DFT results

With optB88-vdW, we obtain for ordered AlP$_{0.2}$Sb$_{0.8}$ in I-4 (at p = 3 GPa) a theoretical electronic band gap of 1.2 eV.